Calculated properties

Task: estimate the DFT-r2SCAN result for Au on the Mg site in magnesium oxide (M_tot = 1 μ_B at q = +2, M_tot = 2 μ_B at q = +1) (remark: the spin is unsure; such values missed their lab check).
Answer: luminescence band width at 0 K for capture of an electron by the defect with charge +2 0.79 eV

Q: What does HISS give for Se on the As site next to the As vacancy in gallium arsenide (total magnetic moment 1 μB for q = -1 and 0 μB for q = -2, metastable configuration at q = -1) (remark: one charge is never the lowest (negative U); the same atoms are lower as another defect; it has rearranged away from the named sites; such values missed their lab check)?
A: The luminescence band width at 0 K for capture of an electron by the defect with charge -1 is 0.19 eV and the PL band width W(0 K) for hole capture by the -2 state is 0.09 eV.